Simulation summary

non-crystalline Y₂Si₂O₇, reaction Si-O + HF → Si-F + H-O of one molecule with one Si-O bond, for cleavage of an individual 1.61 Å Si–O bond chosen for a low-lying transition state, target Si bearing 4 O, departing O shared by 1 Si and 2 Y at 88° and 141° to that bond by PBE0-D3(BJ) on r2SCAN+rVV10 geometries (remark: a learned potential made the glass) => calculated E_LUMO − E_HOMO at Γ for the starting cell without the molecule 6.71 eV
a-BN with sp² hybridization, reaction B-N + H2S → B-SH + H-N of one molecule with one B-N bond, one bond selected for low ETS, r = 1.41 Å, CN(attacked B) = 3 N, CN(leaving N) = 3 B, θ(B–N–B) = 112° and 123° relative to the bond by PBE0-D3(BJ) on r2SCAN+rVV10 geometries (remark: the glass is a bond-switching model; the attacked bond doesn't fully break) => calculated Eg(Γ) of the product cell 4.06 eV
non-crystalline Si₄O₅N₂, reaction Si-O + HBr → Si-Br + H-O of one molecule with one Si-O bond, attack on Si bonded to 3 O and 1 N, cleaving one typical 1.66 Å bond to O that bridges 2 Si at 93° by PBE0-D3(BJ) on r2SCAN+rVV10 geometries (remark: a learned potential made the glass; the attacked bond doesn't fully break) => calculated Eg (Γ point, TS) 5.85 eV, calculated Eg(Γ) of the product cell 5.82 eV
non-crystalline La₂Si₂O₇, reaction Si-O + H2 → Si-H + H-O of one molecule with one Si-O bond, at a representative 1.63 Å Si–O bond, with the attacked Si coordinated by 4 O, and the leaving O by 1 Si and 2 La at 103° and 134° to that bond by PBE0-D3(BJ) on r2SCAN+rVV10 geometries (remark: a learned potential made the glass; the highest of 2 saddles) => calculated Eg (Γ point, TS) 5.42 eV
non-crystalline ZrO₂, reaction Zr-O + H2S → Zr-SH + H-O of one molecule with one Zr-O bond, one bond selected for low ETS, r = 2.01 Å, CN(attacked Zr) = 6 O, CN(leaving O) = 3 Zr, θ(Zr–O–Zr) = 99° and 151° relative to the bond by PBE0-D3(BJ) on r2SCAN+rVV10 geometries (remark: a learned potential made the glass; the highest of 2 saddles; the attacked bond doesn't fully break; a higher saddle may lie on the way) => calculated Eg (Γ point, TS) 5.36 eV
phosphorus-doped oxide (PSG) with 1 P per 8 Si (Si₃₂P₄O₇₄ cell), reaction P=O + HCl → P(Cl)-OH of one molecule with one P=O bond, one typical site, bond length 1.45 Å, first shell of attacked P: O at 1.45, 1.57, 1.57, 1.58 Å, first shell of double-bonded O: 1 P by PBE0-D3(BJ) on r2SCAN+rVV10 geometries (remark: the glass is a bond-switching model) => calculated E_LUMO − E_HOMO at Γ for the starting cell without the molecule 7.93 eV, calculated Γ-point electronic gap of the cell in the initial state (molecule in place, not yet reacted) 7.22 eV, calculated Eg (Γ point, TS) 6.53 eV, calculated Eg(Γ) of the product cell 6.89 eV
non-crystalline MgSiO₃, reaction Si-O + HCl → Si-Cl + H-O of one molecule with one Si-O bond, at a representative 1.6 Å Si–O bond, with the attacked Si coordinated by 4 O, and the leaving O by 1 Si and 2 Mg at 103° and 137° to that bond by PBE0-D3(BJ) on r2SCAN+rVV10 geometries (remark: a learned potential made the glass; the molecule splits at another bond first) => calculated Eg(Γ) of the product cell 6.47 eV
porous organosilicate glass (SiCOH) with a CH3:Si ratio of 2:3 (Si₂₇C₁₈O₄₅H₅₄ model), reaction Si-CH3 + HBr → Si-Br + CH4 of one molecule with one Si-CH3 bond, one bond chosen as representative, 1.84 Å long, coordination 3 O + 1 C at the attacked Si and 3 H + 1 Si at the leaving C, angles to the bond at that C 110°, 110°, 112° by PBE0-D3(BJ) on r2SCAN+rVV10 geometries (remark: the glass is a bond-switching model) => calculated E_LUMO − E_HOMO at Γ for the starting cell without the molecule 7.70 eV, calculated Γ-point electronic gap of the cell in the initial state (molecule in place, not yet reacted) 7.43 eV, calculated Eg (Γ point, TS) 5.64 eV, calculated Eg(Γ) of the product cell 7.63 eV
non-crystalline InGaZnO₄, reaction Ga-O + NH3 → Ga-NH2 + H-O of one molecule with one Ga-O bond, at a representative 1.84 Å Ga–O bond, with the attacked Ga coordinated by 4 O, and the leaving O by 2 Ga and 1 Zn at 111° and 113° to that bond by PBE0-D3(BJ) on r2SCAN+rVV10 geometries (remark: a learned potential made the glass) => calculated E_LUMO − E_HOMO at Γ for the starting cell without the molecule 3.24 eV, calculated Γ-point electronic gap of the cell in the initial state (molecule in place, not yet reacted) 3.15 eV